First-principles data

tetragonal Li3Mg4Cu in P4/mmm, No. 123 by r²SCAN => average volume per atom 18.7 Å3/atom